Calculated properties

With PET-MAD-S 1.6 (machine-learned potential), we obtain for tetragonal ordered Sc0.5Al0.5N (space group P-4m2) a lattice thermal conductivity at room temperature, averaged over x, y and z of 90.23 W/m·K, a κL perpendicular to c at room temperature of 101.3 W/m·K, a lattice thermal conductivity parallel to c (300 K) of 67.99 W/m·K and an isotopically pure lattice thermal conductivity κ_pure at room temperature, averaged over x, y and z of 90.30 W/m·K. Calculations on cubic Li3PTe4 (space group P-43m) with GGA-PBEsol (remark: doubtful: two programs disagree under PBEsol) yield a lattice thermal conductivity at room temperature, averaged over x, y and z of 0.789 W/m·K and an isotopically pure lattice thermal conductivity κ_pure at room temperature, averaged over x, y and z of 0.792 W/m·K. With GGA-PBEsol, we obtain for orthorhombic SrZnO2 (strontium zinc oxide) (space group Pnma) a lattice thermal conductivity at room temperature, averaged over x, y and z of 4.603 W/m·K and an isotopically pure lattice thermal conductivity κ_pure at room temperature, averaged over x, y and z of 4.643 W/m·K. With PET-OMat-S (machine-learned potential), we obtain for rhombohedral MgZrN2 (space group R-3m) a lattice thermal conductivity at room temperature, averaged over x, y and z of 14.30 W/m·K, a κL perpendicular to c at room temperature of 16.45 W/m·K, a lattice thermal conductivity parallel to c (300 K) of 10.01 W/m·K and an isotopically pure lattice thermal conductivity κ_pure at room temperature, averaged over x, y and z of 14.73 W/m·K. With PET-OMAD-S (machine-learned potential), we obtain for ScAgO2 (space group P63/mmc) a lattice thermal conductivity at room temperature, averaged over x, y and z of 16.98 W/m·K, a κL perpendicular to c at room temperature of 15.05 W/m·K, a lattice thermal conductivity parallel to c (300 K) of 20.85 W/m·K and an isotopically pure lattice thermal conductivity κ_pure at room temperature, averaged over x, y and z of 17.04 W/m·K. Calculations on tetragonal ordered Al0.5In0.5N (space group P-4m2) with GGA-PBEsol yield a lattice thermal conductivity at room temperature, averaged over x, y and z of 105.5 W/m·K, a κL perpendicular to c at room temperature of 118.6 W/m·K, a lattice thermal conductivity parallel to c (300 K) of 79.31 W/m·K and an isotopically pure lattice thermal conductivity κ_pure at room temperature, averaged over x, y and z of 106.7 W/m·K. Calculations on trigonal GaAl2N3 (space group P3m1) (at 4.5 GPa) with PET-OMAD-S (machine-learned potential) yield a lattice thermal conductivity at room temperature, averaged over x, y and z of 145.2 W/m·K, a κL perpendicular to c at room temperature of 171.3 W/m·K, a lattice thermal conductivity parallel to c (300 K) of 93.05 W/m·K and an isotopically pure lattice thermal conductivity κ_pure at room temperature, averaged over x, y and z of 153.5 W/m·K. With PET-OMAD-S+D3(BJ) (machine-learned potential), we obtain for monoclinic MgSiO3 (magnesium metasilicate) (space group C2/m) (ε_biax = +0.8% in the (001) plane) a lattice thermal conductivity at room temperature, averaged over x, y and z of 27.30 W/m·K and an isotopically pure lattice thermal conductivity κ_pure at room temperature, averaged over x, y and z of 27.91 W/m·K. In experiments on unstrained MgSiO3 (enstatite, Pbca), the thermal conductivity is 4.5 W/(m K) (298 K, average of literature measurements, mostly 20-35 C).